At the r²SCAN level, an O atom (bonded to 2 In and 1 Zn; 3.47 Å from the defect) at an O vacancy (charge +2; the missing O was bonded to 1 In, 1 Ga and 1 Zn; nearest metals In at 2.1 Å, Ga at 2.3 Å, Zn at 2.4 Å, In at 3.0 Å and In at 3.4 Å) in amorphous InGaZnO4 (remark: such values missed their lab check; a learned potential made the glass) shows a ¹⁷O quadrupolar coupling constant C_Q of 3.25 MHz and a η (EFG) of 0.43.